Relaxed structures from a DFT study of the gas-phase protolysis Si(CH3)3(N(CH3)2) + CH3CH2OH → Si(CH3)3(OCH2CH3) + HN(CH3)2

They can include metastable forms and fragments. Learned potentials proposed many of the starting structures.

The reactants' complex (7 C, 21 H, 1 N, 1 O and 1 Si atoms, singlet), relaxed in ωB97X-D3(BJ):
31
pbc="F F F"
C 1.496 -1.45 -0.191
H 2.106 -0.652 0.255
H 2.038 -1.844 -1.074
H 1.422 -2.267 0.548
N 0.168 -0.952 -0.526
C -0.67 -2.002 -1.097
H -0.776 -2.836 -0.382
H -1.679 -1.617 -1.304
H -0.253 -2.412 -2.038
Si 0.037 0.642 -1.245
C -1.758 1.153 -1.192
H -1.849 2.223 -1.441
H -2.372 0.595 -1.915
H -2.184 0.994 -0.189
C 1.077 1.83 -0.243
H 2.156 1.639 -0.352
H 0.89 2.858 -0.594
H 0.826 1.791 0.828
C 0.646 0.636 -3.017
H 0.059 -0.06 -3.638
H 0.561 1.638 -3.468
H 1.703 0.331 -3.076
C 0.358 -0.025 3.34
H 0.632 0.774 4.049
H 1.122 -0.049 2.545
H 0.389 -0.989 3.87
C -1.029 0.216 2.755
H -1.777 0.254 3.564
H -1.06 1.203 2.25
O -1.44 -0.813 1.874
H -0.838 -0.808 1.101
